Computed values

A neutral Se vacancy (site 2 of 3) in a sheet of As2Se3 (30-atom cell, As-rich) was studied in PBE (remark: doubtful), where its formation energy equals 1.15 eV.